ThPu2N4 in Cmcm; DFT (r2SCAN); ρλ figure of merit along the worst transport axis: 380 ×10⁻¹⁶ Ω m²; spin polarization of the current: 100 %